Relaxed structures from a DFT study of these cases:
- tricarbonyl(trimethylenemethane)ruthenium adsorbed on a full inhibitor layer of 1,2-ethanedithiol (bound by ethanedithiol + NH2* → C2H5S2* + NH3; 3.4 per nm²) on amorphous Si3N4 with 4.3 NH2 and 4.3 NH per nm²
- the reaction [C2H5S2]* + Ru(tmm)(CO)3 → [C2H5S2]Ru(tmm)(CO)2* + CO (Ru(tmm)(CO)3 = tricarbonyl(trimethylenemethane)ruthenium) at a full inhibitor layer of 1,2-ethanedithiol (bound by ethanedithiol + NH2* → C2H5S2* + NH3; 3.4 per nm²) on amorphous Si3N4 with 4.3 NH2 and 4.3 NH per nm²
- the reaction N-H* + Ru(tmm)(CO)3 → N-Ru(CO)3(tmm·H)* (Ru(tmm)(CO)3 = tricarbonyl(trimethylenemethane)ruthenium) at a full inhibitor layer of 1,2-ethanedithiol (bound by ethanedithiol + NH2* → C2H5S2* + NH3; 3.4 per nm²) on amorphous Si3N4 with 4.3 NH2 and 4.3 NH per nm²
- the reaction Ru(tmm)(CO)3 → Ru(tmm)(CO)2* + CO (Ru(tmm)(CO)3 = tricarbonyl(trimethylenemethane)ruthenium) at a full inhibitor layer of 1,2-ethanedithiol (bound by ethanedithiol + NH2* → C2H5S2* + NH3; 3.4 per nm²) on amorphous Si3N4 with 4.3 NH2 and 4.3 NH per nm²
- tricarbonyl(trimethylenemethane)ruthenium adsorbed on a full inhibitor layer of 1,2-ethanedithiol (bound by ethanedithiol + NH2* → C2H5S2* + NH3; 3.4 per nm²), less one molecule per cell, on amorphous Si3N4 with 4.3 NH2 and 4.3 NH per nm²
- the reaction N-H* + Ru(tmm)(CO)3 → N-Ru(CO)3(tmm·H)* (Ru(tmm)(CO)3 = tricarbonyl(trimethylenemethane)ruthenium) at a full inhibitor layer of 1,2-ethanedithiol (bound by ethanedithiol + NH2* → C2H5S2* + NH3; 3.4 per nm²), less one molecule per cell, on amorphous Si3N4 with 4.3 NH2 and 4.3 NH per nm²
- the reaction [C2H5S2]* + Ru(tmm)(CO)3 → [C2H5S2]Ru(tmm)(CO)2* + CO (Ru(tmm)(CO)3 = tricarbonyl(trimethylenemethane)ruthenium) at a full inhibitor layer of 1,2-ethanedithiol (bound by ethanedithiol + NH2* → C2H5S2* + NH3; 3.4 per nm²), less one molecule per cell, on amorphous Si3N4 with 4.3 NH2 and 4.3 NH per nm²
- the reaction Ru(tmm)(CO)3 → Ru(tmm)(CO)2* + CO (Ru(tmm)(CO)3 = tricarbonyl(trimethylenemethane)ruthenium) at a full inhibitor layer of 1,2-ethanedithiol (bound by ethanedithiol + NH2* → C2H5S2* + NH3; 3.4 per nm²), less one molecule per cell, on amorphous Si3N4 with 4.3 NH2 and 4.3 NH per nm²

They can include metastable forms and reference structures, such as a clean host or a free molecule. Learned potentials proposed many of the starting structures, and made any amorphous part.

A slab (C13H43N43O3RuS6Si31), relaxed in r2SCAN+rVV10 with the first 39 atoms held:
140
Lattice="10.7284 0 0 0.5929 10.8538 0 0 0 27.5" pbc="T T F"
H 2.188 4.547 6
H 5.754 2.33 6.18
H 10.494 4.261 6.169
H 3.997 7.335 6.398
H 6.981 8.052 6.417
H 3.483 2.948 6.589
H 6.258 10.457 6.727
H 5.228 4.859 6.786
Si 1.007 4.577 6.898
H 1.956 8.568 7.009
H 10.335 1.802 7.178
N 3.734 6.919 7.282
Si 5.192 1.868 7.478
N 3.711 2.662 7.536
N 8.811 6.255 7.483
H 2.967 10.382 7.474
N 5.474 0.144 7.553
H 8.732 0.884 7.605
H 11.187 8.916 7.608
N 0.959 6.191 7.706
Si 7.428 7.49 7.714
N 8.138 0.096 7.828
Si 4.791 5.75 7.882
Si 2.231 7.385 7.867
N 10.335 8.554 8.019
N 1.193 3.546 8.275
Si 10.277 6.88 8.401
N 3.258 10.443 8.433
Si 10.619 2.415 8.501
N 6.178 6.616 8.522
Si 6.697 0.455 8.707
N 6.376 2.136 8.839
Si 2.889 3.427 8.774
Si 9.291 9.658 8.783
Si 8.696 4.95 8.914
N 7.897 8.588 8.904
N 9.094 3.269 8.985
N 3.942 4.813 9.137
N 2.371 7.853 9.543
Si 2.262 0.797 9.614
N 0.541 1.139 9.556
Si 3.486 9.26 9.629
Si 7.499 3.027 9.845
N 9.797 5.958 9.781
N 7.276 4.74 9.897
N 3.072 2.265 10.005
N 4.982 8.63 10.007
Si 6.64 8.923 10.039
Si 6.423 6.197 10.216
N 7.099 10.535 10.343
N 9.642 10.532 10.314
Si 3.924 5.088 10.826
N 3.43 10.561 10.801
Si 10.523 0.28 10.895
Si 1.968 7.063 11.097
N 7.029 7.594 11.104
N 5.011 6.281 11.24
N 2.299 5.335 11.281
Si 10.034 5.763 11.441
N 7.79 2.464 11.469
Si 8.421 10.352 11.511
Si 3.645 2.45 11.634
N 4.627 3.789 11.612
Si 4.708 7.938 11.617
N 0.964 9.703 11.62
N 11.103 7.075 11.702
N 10.508 4.13 11.826
N 3.041 7.987 12.134
Si 4.377 10.707 12.249
N 4.731 1.273 12.263
N 10.483 1.372 12.261
Si 9.43 2.774 12.296
Si 1.428 4.252 12.372
Si 10.645 8.576 12.408
N 8.965 8.869 12.353
H 5.11 3.999 12.484
N 8.745 6.049 12.527
Si 7.921 7.523 12.541
Si 6.45 1.785 12.567
N 2.2 2.699 12.591
N 5.271 9.281 12.585
Si 2.141 9.344 12.834
N 7.372 0.388 12.903
H 8.525 5.326 13.202
Si 1.257 1.37 13.253
N 2.941 10.815 13.301
H 5.675 9.173 13.51
H 7.842 10.68 13.735
N 6.217 2.919 13.818
N 9.066 3.202 13.932
N 0.885 8.725 13.866
H 7.01 3.449 14.155
H 3.743 5.338 14.2
S 1.335 5.163 14.329
H 9.829 3.686 14.399
H 1.053 7.879 14.404
H 8.758 2.451 14.539
H 5.523 2.775 14.537
S 6.917 7.515 14.461
H 3.216 3.734 14.756
C 3.054 4.807 14.864
H 3.54 1.427 15.033
H 9.255 7.125 15.04
H 9.156 9.609 14.996
S 0.667 1.615 15.305
C 8.423 7.637 15.53
H 4.805 9.851 15.653
H 2.441 10.424 15.75
C 8.779 9.075 15.868
H 5.622 5.525 15.997
C 3.307 1.137 16.058
C 1.901 0.576 16.164
C 3.272 5.237 16.298
H 11.089 8.997 16.331
H 7.907 9.61 16.253
H 3.125 6.308 16.433
H 8.183 7.07 16.429
S 5.194 10.792 16.543
H 3.456 2 16.71
S 4.936 4.765 16.876
H 2.579 4.724 16.969
H 1.564 0.541 17.2
S 10.049 9.146 17.168
H 6.981 8.315 17.781
O 2.35 8.188 17.991
C 3.248 8.864 18.257
C 6.246 8.196 18.568
H 5.815 7.207 18.663
Ru 4.764 9.877 18.708
H 7.563 10.527 18.719
C 8.775 6.008 18.865
C 3.261 0.534 19.388
C 6.824 10.358 19.494
C 6.359 9.028 19.725
O 2.713 1.443 19.834
O 9.141 6.274 19.896
H 6.244 0.203 20.321
C 5.252 8.924 20.632
H 4.784 7.958 20.772
H 5.208 9.598 21.478

A slab (C12H43N43O2RuS6Si31), relaxed in r2SCAN+rVV10 with the first 39 atoms held:
138
Lattice="10.7284 0 0 0.5929 10.8538 0 0 0 27.5" pbc="T T F"
H 2.188 4.547 6
H 5.754 2.33 6.18
H 10.494 4.261 6.169
H 3.997 7.335 6.398
H 6.981 8.052 6.417
H 3.483 2.948 6.589
H 6.258 10.457 6.727
H 5.228 4.859 6.786
Si 1.007 4.577 6.898
H 1.956 8.568 7.009
H 10.335 1.802 7.178
N 3.734 6.919 7.282
Si 5.192 1.868 7.478
N 3.711 2.662 7.536
N 8.811 6.255 7.483
H 2.967 10.382 7.474
N 5.474 0.144 7.553
H 8.732 0.884 7.605
H 11.187 8.916 7.608
N 0.959 6.191 7.706
Si 7.428 7.49 7.714
N 8.138 0.096 7.828
Si 4.791 5.75 7.882
Si 2.231 7.385 7.867
N 10.335 8.554 8.019
N 1.193 3.546 8.275
Si 10.277 6.88 8.401
N 3.258 10.443 8.433
Si 10.619 2.415 8.501
N 6.178 6.616 8.522
Si 6.697 0.455 8.707
N 6.376 2.136 8.839
Si 2.889 3.427 8.774
Si 9.291 9.658 8.783
Si 8.696 4.95 8.914
N 7.897 8.588 8.904
N 9.094 3.269 8.985
N 3.942 4.813 9.137
N 2.371 7.853 9.543
Si 2.262 0.797 9.614
N 0.541 1.139 9.556
Si 3.486 9.259 9.629
Si 7.499 3.027 9.845
N 9.797 5.958 9.781
N 7.276 4.741 9.897
N 3.072 2.265 10.004
N 4.982 8.63 10.007
Si 6.64 8.922 10.039
Si 6.423 6.198 10.216
N 7.1 10.535 10.343
N 9.643 10.532 10.314
Si 3.924 5.088 10.826
N 3.43 10.561 10.8
Si 10.523 0.279 10.895
Si 1.968 7.063 11.097
N 7.03 7.594 11.105
N 5.011 6.281 11.239
N 2.299 5.335 11.281
Si 10.034 5.763 11.441
N 7.79 2.464 11.469
Si 8.422 10.352 11.512
Si 3.645 2.45 11.634
N 4.627 3.789 11.611
Si 4.708 7.938 11.617
N 0.964 9.702 11.619
N 11.102 7.076 11.7
N 10.508 4.13 11.824
N 3.041 7.986 12.134
Si 4.377 10.706 12.249
N 4.731 1.273 12.262
N 10.483 1.372 12.261
Si 9.43 2.773 12.296
Si 1.427 4.252 12.371
Si 10.645 8.575 12.408
N 8.966 8.869 12.353
H 5.109 3.999 12.484
N 8.747 6.05 12.53
Si 7.922 7.523 12.542
Si 6.45 1.785 12.567
N 2.2 2.699 12.591
N 5.272 9.281 12.585
Si 2.141 9.345 12.834
N 7.372 0.388 12.903
H 8.524 5.324 13.201
Si 1.258 1.37 13.253
N 2.941 10.815 13.3
H 5.668 9.172 13.513
H 7.842 10.68 13.735
N 6.217 2.92 13.817
N 9.067 3.201 13.932
N 0.884 8.725 13.866
H 7.01 3.45 14.153
H 3.734 5.356 14.196
S 1.329 5.162 14.327
H 9.832 3.682 14.398
H 1.052 7.881 14.406
H 8.759 2.449 14.537
H 5.524 2.774 14.537
S 6.913 7.515 14.462
H 3.222 3.748 14.754
C 3.05 4.819 14.861
H 3.548 1.431 15.023
H 9.167 9.587 14.99
H 9.239 7.1 15.072
S 0.672 1.615 15.306
C 8.41 7.632 15.545
H 4.829 9.866 15.67
H 2.457 10.43 15.75
C 8.784 9.069 15.869
H 5.607 5.556 15.968
C 3.316 1.151 16.052
C 1.914 0.583 16.162
H 7.918 9.617 16.246
C 3.265 5.251 16.295
H 11.095 9.015 16.32
H 3.103 6.321 16.431
H 8.148 7.084 16.451
S 5.211 10.819 16.55
H 3.46 2.021 16.695
S 4.938 4.804 16.866
H 2.582 4.727 16.967
H 1.579 0.549 17.199
S 10.058 9.137 17.165
H 7.045 8.395 17.868
O 2.399 8.205 17.982
C 3.285 8.891 18.264
C 6.297 8.278 18.642
Ru 4.778 9.932 18.729
H 5.882 7.284 18.753
H 7.562 10.636 18.759
C 3.24 0.582 19.376
C 6.817 10.469 19.53
O 2.674 1.486 19.807
C 6.376 9.136 19.783
H 6.215 0.33 20.343
C 5.257 9.03 20.676
H 4.807 8.058 20.831
H 5.189 9.721 21.507
